Calculated properties

We ran r²SCAN+SOC on orthorhombic CuIr2Pd [F222] and found that its V/N is 13.7 Å3/atom.
We ran HSE03 on the (100) surface of Rb5H3Cl2 [C2/m] (6.2 Å film) and found that its ionization potential is 3.99 eV.
We ran r²SCAN on a neutral indium vacancy defect (Vac_In) (site 1 of 3) in monoclinic AlAs6Ga2In3 [Pm] (24-site supercell, all Δμ = 0 relative to the elemental phases) (remark: doubtful) and found that its formation energy E_f is 3.49 eV.
We ran r²SCAN on a (110)-oriented surface of β-W (11.6 Å thin film) and found that its mean density of states in a window of roughly ±0.2 eV centred on EF is 0.795 states/eV per atom.
We ran GGA-PBEsol on antimony on the bismuth site (Sb_Bi) in monoclinic BiGdO4 [C2/c] (substitution level 1/4) and found that its net magnetic moment of the simulation cell (spin only) is 28 μ_B and its highest spin magnetic moment among all atomic sites is 6.862 μ_B.
We ran mBEEF on a two-dimensional crystal of orthorhombic Ga2S3 [Cmc2_1] (number of layers: 1) and found that its conduction band minimum below the vacuum level is 4.74 eV.
We ran GGA-PBEsol on hexagonal Ca3Ga3PdSn2 [P-62m] and found that its mean density of states in a window of roughly ±0.4 eV centred on EF is 0.389 states/eV per atom.
When a (10-10)-oriented surface of hexagonal Al3Cu3Ni2 [P-62m] (11.2 Å thin film) is calculated with MACE-MPA-0 (machine-learned potential), the γ_surf is 1.77 J m-2.